{"compound": "reaction Al(N(CH3)2)(EtCp)* → Al(N(CH3)2)* + (EtCp)* on Al-terminated RuAl(100)", "method": "rev-vdW-DF2", "remark": "this method missed its lab check", "transition-state energy relative to the adsorbed reactant [eV]": 0.57}
{"compound": "amorphous Y2Si2O7", "system": "reaction Y-O + HF → Y-F + H-O of one molecule with one Y-O bond, at one 2.22 Å bond picked as typical, with the attacked Y bonded to 7 O, and the leaving O to 1 Si and 2 Y at angles of 100° and 131° to the bond", "method": "r2SCAN on r2SCAN+rVV10 geometries", "remark": "the same calculation in r2SCAN+rVV10 missed its lab check on reaction energies; a learned potential made the glass; other bonds change too; the search is unsure in glasses with a metal; the molecule falls apart with no barrier; the attacked bond doesn't fully break", "ΔE_rxn (vs. free molecule + empty glass, negative = favourable) [eV]": -0.44}
{"compound": "fluorinated monoclinic HfO2(-111) surface with 18.3 F atoms per nm²", "system": "one impact of a neutral 35 eV Ar atom, incident along the normal, on a line that passes 1.14 Å from F 1.0 Å above the top and 1.30 Å from Hf 0.5 Å below the top, slab at 0 K, at the moment of the greatest force on the projectile", "method": "r2SCAN+rVV10 on r2SCAN geometries", "remark": "not checked against measurements; one trajectory, not a mean", "potential energy change ΔE_pot from the resting slab and far-off projectile [eV]": 7.10}
{"compound": "aqueous C4H6NO4⁻ ion", "system": "singlet, protonated at amine N; ligand, in any protonation state: iminodiacetate", "method": "B3LYP-D4/C-PCM with 12 explicit outer waters", "mean number of H-bonds donated by the solute to the outer waters": 1.7, "mean number of HOH···solute hydrogen bonds from the outer waters": 7.7}
{"compound": "α-quartz SiO2", "system": "silicon-site gold, charge 0, spin 1/2, about C1 symmetry, nucleus: Si with 4 O at 1.60 to 1.65 Å, 1.65 Å from the atom with the most spin", "method": "HSE06 hybrid DFT", "integrated spin magnetization in the atom's Voronoi volume [electrons]": -0.003, "PAW-sphere s spin population of the atom [electrons]": -0.002, "p-orbital spin population in the atom's PAW sphere [electrons]": -0.005, "atomic d spin population ρ_d (PAW sphere) [electrons]": 0.001}
{"compound": "*CH2CHC → *CHCHC + *H on Al3Ti(110) (Al-terminated)", "method": "rev-vdW-DF2", "C-H bond length in the transition state (breaking bond) [Å]": 1.60, "TS imaginary mode frequency with a frozen slab (absolute value) [1/cm]": 1095, "net adsorbate charge at the transition state from Bader analysis [e]": -2.90, "zero-point vibrational energy correction to the forward reaction barrier [eV]": -0.22}
{"compound": "gas-phase ion-pair formation e⁻ + ZnMeI → ZnMe⁺ + I⁻ + e⁻", "method": "ωB97M-V//ωB97X-D3(BJ)", "remark": "not checked against measurements", "thermochemical threshold at 0 K [eV]": 7.75}
{"compound": "AlN", "space_group": "P6_3mc, no. 186", "system": "Ga on Al's site at the I1 stacking fault on (0001), charge 0", "method": "HSE06 on r2SCAN geometries", "remark": "not checked against measurements", "E_seg at the site nearest the fault plane, negative for binding [eV]": -0.023, "minimum segregation energy among sites near the fault, negative if attractive [eV]": -0.055}
{"compound": "the reaction CH3CHNH* → CH3CNH* + H* on Rh(111)", "method": "rev-vdW-DF2", "remark": "this method missed its lab check", "transition-state energy relative to the adsorbed reactant [eV]": 0.37, "saddle-point energy with respect to the gaseous reactant [eV]": -1.26}
{"compound": "CH2CHCCH* + O* -> CHCHCCH* + OH* on Ir (211)", "method": "harmonic transition-state theory on optB88-vdW//rev-vdW-DF2", "remark": "the same calculation in rev-vdW-DF2 missed its lab check on barriers", "log10 of the forward reaction rate per site in s⁻¹ at unit coverages and 200 °C": -1.5, "log10 of the forward reaction rate per site in s⁻¹ at unit coverages and 300 °C": 1.1, "log10 of the forward reaction rate per site in s⁻¹ at unit coverages and 400 °C": 2.9, "log10 of the site-normalized backward rate constant in s⁻¹ at unit coverages, 300 °C": 2.2}
{"compound": "rock salt Al0.67Sc0.33N with Y on 8.33% of the cation sites", "system": "stress-free, one quasi-random Al28Sc16Y4N48 cell", "method": "DFT-LDA", "remark": "the same calculation in HSE06 missed its lab check", "theoretical VBM–CBM gap (counting any defect levels) [eV]": 0.8}
{"compound": "wet-etch step in which H3PO4 and H3O⁺ in water jointly break the Si-O bond of the SiO2 cluster model Si(OSiH3)2(OH)-OSiH3", "system": "3 further explicit waters, etchant at 1 mol/L, its parts already together, associative path", "method": "r2SCAN-D4/SMD//B3LYP-D4", "remark": "this method missed its lab check", "G(product complex) − G(separated reactants) at 25 °C [kJ mol⁻¹]": 29.8}
{"compound": "a (001) superlattice of rutile TiO2 and GeO2", "system": "2 and 1 cation planes in turn, stress-free, space group P21/c, the ideal rutile cell's axes a ≤ b", "method": "DFT (PBEsol)", "remark": "the same calculation in PBEsol on the r2SCAN+rVV10 structure missed its lab check", "high-frequency dielectric constant along a": 6.17, "ε_∞ along b": 6.06, "high-frequency dielectric constant along c": 7.27}
{"compound": "YF3(010)", "system": "reaction Y(HCOO)* + 2 F* → Y vacancy + YF2(HCOO)(g) at a top Y atom (originally bonded to 8 F), 1.66 nm² cell", "method": "ωB97M-V//r2SCAN+rVV10", "remark": "not checked against measurements", "desorption energy of the volatile etch product [eV]": 6.41}
{"compound": "4H-SiC", "system": "hydrogen interstitial defect, net spin 1 μB at charge 0 and 0 μB at charge -1, in a metastable form at charge -1", "method": "HISS", "remark": "one charge is never the lowest (negative U); from an extrapolated curve; such barriers missed their lab check, and real ones can be far lower", "classical thermal barrier for hole capture from the 1D configuration-coordinate model, starting charge state -1 [eV]": 0.29}
{"compound": "the aqueous cleavage of the Si-Ge bond of Si(GeH3)2F-GeH3 (a cluster model of SiGe) by OH⁻", "system": "3 further explicit waters, etchant at 1 mol/L, associative path", "method": "ωB97M-V/SMD//B3LYP-D4", "remark": "this method missed its lab check", "electronic energy of the reactant complex relative to the isolated reactants [kJ mol⁻¹]": -39.5, "ΔE_elec of TS1 (Si–O formation, 2 H transfers) vs. separated reactants [kJ mol⁻¹]": -28.8, "relative electronic energy of the first intermediate (adduct, separated reactants = 0) [kJ mol⁻¹]": -94.5, "electronic energy of IM2 (bond cleaved, new group attached to the centre) with respect to the isolated reactants [kJ mol⁻¹]": -88.4, "electronic energy of TS3 (H transfer) relative to the separated reactants [kJ mol⁻¹]": -63.8, "product complex (PC) electronic energy relative to infinitely separated reactants [kJ mol⁻¹]": -157.2}
{"compound": "O2 adsorbed on the (010) surface of NiSi with mixed Ni/Si termination (lattice parameters b < a < c)", "method": "rev-vdW-DF2", "remark": "some starts fell apart, so it may be short-lived", "adsorption-induced change in zero-point energy [eV]": 0.04, "adsorbate net charge from Bader charge analysis [e]": -1.66, "work-function difference between the surface with and without the adsorbate, one adsorbate per 1.16 nm² [eV]": 0.32, "largest harmonic frequency of the adsorbed species [1/cm]": 566}
{"compound": "aqueous [SiF3(OH)2]⁻", "system": "trigonal bipyramidal, singlet", "method": "ωB97M-V/SMD//B3LYP-D4 with no outer waters", "net atomic charge of silicon from intrinsic atomic orbitals [e]": 2.00, "average net charge per F ligand from IAO population analysis [e]": -0.65, "average IAO charge per hydroxide ligand [e]": -0.53, "IAO partial charge of the most positively charged hydrogen atom [e]": 0.406}
{"compound": "atomic oxygen adsorbed on ruthenium (0001) with oxygen preadsorbed at 11.8 atoms/nm²", "system": "1.02 nm² cell", "method": "RPBE//rev-vdW-DF2", "remark": "the same calculation in rev-vdW-DF2 missed its lab check on clean surfaces", "E_f (vs. H2O(g), H2(g)) [eV]": 0.99, "ΔΔE_ads vs. clean surface (positive = weaker binding) [eV]": 1.17}
{"compound": "parallel bilayer of trigonal prismatic WS2 with metal over metal and anion over anion", "system": "at -1% biaxial strain, sites lettered from the bottom, anions in capitals", "method": "r2SCAN+rVV10", "remark": "not checked against measurements", "energy measured from that of the AbA BcB registry [meV per unit cell]": 63.49, "d_int (distance between the layers' facing atomic planes) [Å]": 3.721}
{"compound": "rutile TiO2 with 1 Ga for Ti and 1 V for Ti in 8 formula units", "system": "lowest arrangement found, stress-free, space group P1, the ideal rutile cell's axes a ≤ b", "method": "r2SCAN+rVV10", "remark": "not checked against measurements; undoped rutile TiO2 comes out much too soft; includes local shifts around the defects", "average polar displacement of Ti along a [Å]": 0.024, "average Ti polar off-centering along b [Å]": 0.014, "c component of the average Ti polar displacement [Å]": 0.030}
{"compound": "clean W(110)", "system": "reaction TaCl5 → TaCl4* + Cl* at a full inhibitor layer of butanethiol (bound by BuSH → C4H9* + S* + ½ H2; 2.7 per nm²), less one molecule per cell,, 1.48 nm² cell, gas at 10 Pa", "method": "transition-state theory on optB88-vdW//r2SCAN+rVV10", "remark": "not checked against measurements; an unconfirmed saddle; the inhibitors move aside, over an unknown barrier; the product can fall back, so it assumes a further step that takes 1 s; with estimated vibrations", "log10 of the net rate per site in s⁻¹ at 250 °C, ignoring competing reactions": -2.9, "log10 of the net rate per site in s⁻¹ at 400 °C, ignoring competing reactions": -2.2, "log10 of the net rate per site in s⁻¹ at 550 °C, ignoring competing reactions": -1.8}
{"compound": "the reaction NCCN* → 2 CN* on Mo(321)", "method": "rev-vdW-DF2", "remark": "this method missed its lab check", "transition-state energy relative to the adsorbed reactant [eV]": 0.02}
{"compound": "gas-phase dissociative ionization e⁻ + IrCp(py) → Ir(py)⁺ + Cp + 2 e⁻", "system": "py: pyridine", "method": "ωB97M-V//ωB97X-D3(BJ)", "remark": "not checked against measurements", "thermochemical threshold at 0 K [eV]": 11.47}